{"formula": "W2Pt4Ni3", "sg": "C2/m", "case": "+2.4% uniaxial strain along [100]", "xc": "rMS-RPBEl", "density of states N(E) averaged over approximately EF ± 0.2 eV [states/eV per atom]": 0.466}
{"formula": "Pt2Ni2AgRu3", "sg": "I4mm", "xc": "DFT-PBEsol", "density of states N(E) averaged over approximately EF ± 0.2 eV [states/eV per atom]": 1.519}
{"formula": "TiFe2Al", "sg": "P4/mmm", "xc": "rVV10", "density of states N(E) averaged over approximately EF ± 0.2 eV [states/eV per atom]": 0.987, "mean magnitude of the group velocity on the Fermi surface [10⁵ m/s]": 2.261, "DOS spin polarization near EF [%]": -58.62, "largest local magnetic moment (spin contribution) [μB]": 0.478, "spin-orbit-induced magnetic anisotropy energy (positive for an easy axis) [meV per atom]": 0.005, "magnetocrystalline anisotropy energy density (positive for an easy axis) [MJ/m³]": 0.064}
{"formula": "PdSn4", "sg": "Ccce", "case": "+3% biaxial strain in the (001) plane", "xc": "DFT-PBEsol", "remark": "doubtful", "density of states N(E) averaged over approximately EF ± 0.2 eV [states/eV per atom]": 0.361, "elastic strain energy [meV per atom]": 10.05}